DFT results

Crystal, System, Theory, Remark, Standard deviation over sites beside voids of the formation energy (charge 0) [eV]
an interstitial N2 molecule in amorphous In-Ga-Zn oxide (In:Ga:Zn = 1:1:4), "Fermi level at the conduction band minimum, against N2 gas", DFT (r2SCAN), a learned potential made the glass; not checked against measurements; without dispersion, 0.28